Simulation summary

## Sc2NH in #156
r2SCAN+rVV10 results
compression modulus: 130 GPa

## RbScO2 in #166
r²SCAN results
r2SCAN Boltzmann-transport lattice thermal conductivity κl along the best-conducting direction at 300 K: 9.80 W/mK
r2SCAN isotope effect P = (κ_pure − κ_nat)/κ_nat on the lattice thermal conductivity at 300 K: 0.6 %

## Pr3TiSb5 in #193
r²SCAN results
shear modulus μ: 32 GPa
Young's modulus of elasticity: 83 GPa

## MgB2C2 in #58
Boltzmann equation in r2SCAN results
off-diagonal share of the lattice thermal conductivity at 300 K from r2SCAN Boltzmann transport: 1.00 %
r2SCAN Boltzmann-transport lattice thermal conductivity anisotropy (highest/lowest direction) at 300 K: 6.64
smallest principal value of the lattice thermal conductivity tensor at 300 K from the Boltzmann transport equation with r²SCAN: 12.36 W/mK
mean relative phonon linewidth at 300 K (r2SCAN): 0.8 %
r2SCAN direction-averaged lattice thermal conductivity κL at 300 K: 48.94 W/mK

## Sc2FeSi2 in #12
r²SCAN results
theoretical energy gap: 0.00 eV

## Ga5As3Te3 in #8
rev-vdW-DF2 results
magnetization M: 0.00 μ_B/atom

## La2YIr in #62
r²SCAN results
theoretical density: 7.63 g/cm3
decomposition energy ΔEd (compound minus competing phases): 29 meV atom⁻¹
cohesive energy of the solid: 5.31 eV atom⁻¹
DOS(EF): 0.89 per eV per atom

## ScV2O6 in #4
r2SCAN+U results
volume: 10.6 Å³/atom